Computed values

With DFT-r2SCAN, we obtain for triclinic lanthanum zinc germanide La3ZnGe in P-1 a mean Bader charge (La) of 0.99 e, a mean Bader charge (Zn) of -1.14 e and a mean Bader charge (Ge) of -1.83 e.
With DFT-r2SCAN, we obtain for tetragonal ordered Hf0.5Zr0.5Cu in P4/mmm a mean Bader charge (Hf) of 1.32 e, a mean Bader charge (Zr) of 1.21 e and a mean Bader charge (Cu) of -1.27 e.
Calculations on rhombohedral sodium scandium chromium oxide Na3Sc3CrO8 in R-3m with r2SCAN+U yield a mean Bader charge (Na) of 0.87 e, a mean Bader charge (Sc) of 2.06 e, a mean Bader charge (Cr) of 2.05 e and a mean Bader charge (O) of -1.35 e.
Calculations on Mg8Ni in I4/mmm with DFT-r2SCAN yield a mean Bader charge (Ni) of -5.48 e.
With DFT-r2SCAN, we obtain for YTa2Fe3 in P4/mmm a mean Bader charge (Y) of 1.32 e, a mean Bader charge (Ta) of 0.84 e and a mean Bader charge (Fe) of -1.00 e.
With DFT-r2SCAN, we obtain for CaAuAl in P4/nmm a mean Bader charge (Ca) of 1.38 e, a mean Bader charge (Au) of -2.89 e and a mean Bader charge (Al) of 1.51 e.
With r2SCAN+rVV10, we obtain for monoclinic Fr8I3Br4 in C2/m a mean Bader charge (Fr) of 0.78 e, a mean Bader charge (I) of -0.82 e and a mean Bader charge (Br) of -0.86 e.
Calculations on sinoite (disilicon dinitride oxide) with DFT-r2SCAN yield a mean Bader charge (Si) of 3.25 e, a mean Bader charge (O) of -1.70 e and a mean Bader charge (N) of -2.41 e.
With DFT-r2SCAN, we obtain for KNa3Cu2As2 in Pm a mean Bader charge (K) of 0.71 e, a mean Bader charge (Na) of 0.81 e, a mean Bader charge (Cu) of -0.16 e and a mean Bader charge (As) of -1.41 e.
Calculations on tetragonal BaAgSeF in P4/nmm with DFT-r2SCAN yield a mean Bader charge (Ag) of 0.24 e, a mean Bader charge (Ba) of 1.59 e, a mean Bader charge (Se) of -0.98 e and a mean Bader charge (F) of -0.86 e.
Calculations on hexagonal lanthanum oxysulphide with DFT-r2SCAN yield a mean Bader charge (La) of 2.06 e, a mean Bader charge (O) of -1.37 e and a mean Bader charge (S) of -1.37 e.
Calculations on orthorhombic CuSbOSe in Aem2 with DFT-r2SCAN yield a mean Bader charge (Cu) of 0.39 e, a mean Bader charge (Sb) of 1.70 e, a mean Bader charge (O) of -1.29 e and a mean Bader charge (Se) of -0.81 e.